[TASK on r2SCAN geometries] InAlP2 (P-4m2) with Si replacing 6.25% of the P atoms, i.e. 1.4×10²¹ Si atoms per cm³, ordered alloy, periodic array of neutral dopants, at the undoped r2SCAN lattice, no spin-orbit coupling (remark: not checked against measurements): doping shift ΔEv of the lowest-energy component of the split VB edge = -0.404 eV, share of the valence-band-edge spectral weight in the lowest split level = 13 %, energy of the second-lowest VBM-derived level in the doped crystal relative to the undoped VBM = 0.261 eV, spectral weight of the second-lowest sublevel of the split valence band edge = 42 %, change on doping of the energy of the third-lowest level split off the valence band edge = 0.406 eV, spectral weight of the third-lowest VBM-derived level = 36 %
[TASK on r2SCAN geometries] heavily Mn-doped Si3Ge (P-4m2) with 2.08% substitution on the Si sublattice (7.5×10²⁰ cm⁻³), ordered alloy, periodic array of neutral dopants, site beside 2 Si and 2 Ge, at the undoped r2SCAN lattice, site symmetry mm2, no spin-orbit coupling (remark: not checked against measurements; another form is close in energy, and other methods may prefer it; its carriers are neither clearly free nor bound; the valence band edge is ill-defined): ΔE_VBM (doped − undoped, lowest sublevel, maj. spin) = -0.675 eV, spectral weight of the lowest component of the split valence band maximum in the majority-spin channel = 14 %, ΔE on doping, 2nd-lowest split VBM level (majority spin) = -0.527 eV, spectral weight of the 2nd-lowest sublevel of the split VB edge for majority spin = 19 %, dopant-induced energy shift of the third-lowest component of the split VBM, majority-spin channel = 0.414 eV, spectral weight of the third-lowest level into which the valence band edge splits, majority spin = 34 %
[LAK on r2SCAN geometries] Ge-doped GaP (F-43m, 7.7×10²⁰ cm⁻³, 3.12% of P sites substituted), periodic array of neutral dopants, at the undoped r2SCAN lattice, no spin-orbit coupling (remark: not checked against measurements): doping shift ΔEv of the lowest-energy component of the split VB edge = -0.536 eV, share of the valence-band-edge spectral weight in the lowest split level = 17 %, energy of the second-lowest VBM-derived level in the doped crystal relative to the undoped VBM = 0.221 eV, spectral weight of the second-lowest sublevel of the split valence band edge = 82 %
[r2SCAN meta-GGA] Sb-doped ZnTe (F-43m, 5.6×10²⁰ cm⁻³, 3.12% of Te sites substituted), periodic array of neutral dopants, at the undoped r2SCAN+rVV10 lattice, no spin-orbit coupling (remark: not checked against measurements): doping shift ΔEv of the lowest-energy component of the split VB edge = -0.477 eV, share of the valence-band-edge spectral weight in the lowest split level = 11 %, energy of the second-lowest VBM-derived level in the doped crystal relative to the undoped VBM = 0.148 eV, spectral weight of the second-lowest sublevel of the split valence band edge = 88 %
[TASK on r2SCAN geometries] 3C-SiC (space group F-43m) doped with 3.0×10²¹ cm⁻³ Tl occupying 6.25% of the Si sites, periodic array of neutral dopants, at the undoped r2SCAN lattice, no spin-orbit coupling (remark: not checked against measurements; its carriers are neither clearly free nor bound; the valence band edge is ill-defined): doping shift ΔEv of the lowest-energy component of the split VB edge = -0.628 eV, share of the valence-band-edge spectral weight in the lowest split level = 32 %, energy of the second-lowest VBM-derived level in the doped crystal relative to the undoped VBM = 0.334 eV, spectral weight of the second-lowest sublevel of the split valence band edge = 57 %
[TASK on r2SCAN geometries] SiGe (F-43m) with Mg on 3.12% of the Si sites (7.3×10²⁰ cm⁻³), ordered alloy, periodic array of neutral dopants, at the undoped r2SCAN lattice, no spin-orbit coupling (remark: not checked against measurements): doping shift ΔEv of the lowest-energy component of the split VB edge = -0.626 eV, share of the valence-band-edge spectral weight in the lowest split level = 21 %, energy of the second-lowest VBM-derived level in the doped crystal relative to the undoped VBM = 0.287 eV, spectral weight of the second-lowest sublevel of the split valence band edge = 77 %
[LAK on r2SCAN geometries] Pmc2₁ MgZnO2 with an Nb-for-Zn substitution level of 3.12% (6.6×10²⁰ cm⁻³), ordered alloy, periodic array of neutral dopants, at the undoped r2SCAN lattice, no spin-orbit coupling (remark: not checked against measurements): ΔE_VBM (doped − undoped, lowest sublevel, maj. spin) = -0.079 eV, spectral weight of the lowest component of the split valence band maximum in the majority-spin channel = 33 %, ΔE on doping, 2nd-lowest split VBM level (majority spin) = 0.034 eV, spectral weight of the 2nd-lowest sublevel of the split VB edge for majority spin = 56 %
[r2SCAN meta-GGA] heavily germanium-doped AlP (F-43m, 1.5×10²¹ dopant atoms/cm³ on 6.25% of the phosphorus sites), periodic array of neutral dopants, at the undoped r2SCAN lattice, no spin-orbit coupling (remark: not checked against measurements; its carriers are neither clearly free nor bound; the valence band edge is ill-defined): doping shift ΔEv of the lowest-energy component of the split VB edge = -0.383 eV, share of the valence-band-edge spectral weight in the lowest split level = 34 %, energy of the second-lowest VBM-derived level in the doped crystal relative to the undoped VBM = 0.446 eV, spectral weight of the second-lowest sublevel of the split valence band edge = 64 %